With r2SCAN, we obtain for La3BiO3 (space group C2/m) an elastic constant C46 of 1.6 GPa.